{"formula": "Bi2 Ge1 O8 Te1", "sg": "#82", "xc": "DFT (r2SCAN)", "magnetization M [μ_B/atom]": 0.00}
{"formula": "LiZn2InTe4", "sg": "P2221", "xc": "r2SCAN+rVV10", "magnetization M [μ_B/atom]": 0.00}
{"formula": "Pd9 Te4", "sg": "#14", "xc": "DFT (r2SCAN)", "magnetization M [μ_B/atom]": 0.00}
{"formula": "Hg1 Mo1 Te2", "sg": "#194", "xc": "r2SCAN+rVV10", "magnetization M [μ_B/atom]": 0.00}
{"formula": "H1 S6 Sn2 Ta3", "sg": "#193", "xc": "r2SCAN+rVV10", "magnetization M [μ_B/atom]": 0.00}
{"formula": "Cs2 Mg1 S3", "sg": "#12", "xc": "r2SCAN+rVV10", "magnetization M [μ_B/atom]": 0.00}
{"formula": "Co1 Ni1 Pt2", "sg": "#123", "xc": "DFT (r2SCAN)", "magnetization M [μ_B/atom]": 0.93}
{"formula": "NaOH·H2O", "sg": "P-1", "xc": "r2SCAN+rVV10", "magnetization M [μ_B/atom]": 0.00}